Calculated properties

Compound	Symmetry	Functional	Result
NbSe2	No. 12	HSE06+D3(BJ)	N(E) within ~0.4 eV of EF 0.429 states/eV per atom; maximum phonon frequency at Γ (simulation cell) 337.6 1/cm
ZrAu2Al	No. 71	HSE03	N(E) within ~0.4 eV of EF 0.279 states/eV per atom
Nb3Mo2Co	No. 123	SCAN+rVV10	N(E) within ~0.4 eV of EF 0.832 states/eV per atom
HfSc2Cu3Al6	No. 12	DFT-PBEsol	N(E) within ~0.4 eV of EF 0.454 states/eV per atom; G_VRH 73.43 GPa; VRH Young's modulus 179.2 GPa; maximum phonon frequency at Γ (simulation cell) 381.7 1/cm; formation energy referenced to the P4/mmm phases of HfCuAl2 and ScCuAl2 -4.317 meV/atom; Poisson's ratio from the Hill-averaged bulk and shear moduli 0.220
TaCo3Al2	No. 123	DFT-HSE06	N(E) within ~0.4 eV of EF 0.336 states/eV per atom; maximum phonon frequency at Γ (simulation cell) 414.3 1/cm
TaW3Se7Te	No. 156	r2SCAN+D3(BJ)	N(E) within ~0.4 eV of EF 0.232 states/eV per atom
Ga2AlNAs2	Cm	DFT-HSE06	N(E) within ~0.4 eV of EF 0.054 states/eV per atom
In2NAs	No. 156	GAM	N(E) within ~0.4 eV of EF 0.140 states/eV per atom
cubic Zr2C	-	r2SCAN+SOC	N(E) within ~0.4 eV of EF 0.397 states/eV per atom
Cu2VS4	No. 111	rev-vdW-DF2	N(E) within ~0.4 eV of EF 0.646 states/eV per atom
Ba2MgAgAu4Zn4	No. 12	DFT-r2SCAN	N(E) within ~0.4 eV of EF 0.414 states/eV per atom
TiTaNbC3	No. 164	MS-B86bl	N(E) within ~0.4 eV of EF 0.309 states/eV per atom
Co5AlIn2	No. 139	DFT-PBEsol	N(E) within ~0.4 eV of EF 1.085 states/eV per atom; spin polarisation in the vicinity of the Fermi level -47.31 %; G_VRH 64.00 GPa; VRH Young's modulus 170.5 GPa; maximum phonon frequency at Γ (simulation cell) 311.6 1/cm; largest atomic spin magnetic moment 1.870 Bohr magnetons
ordered Sn0.25Ge0.75Pb2	No. 156	DFT-r2SCAN	N(E) within ~0.4 eV of EF 0.229 states/eV per atom
Zr2Co	No. 140	DFT-HSE06	N(E) within ~0.4 eV of EF 0.712 states/eV per atom
Pd3Se2	No. 155	TM	N(E) within ~0.4 eV of EF 0.382 states/eV per atom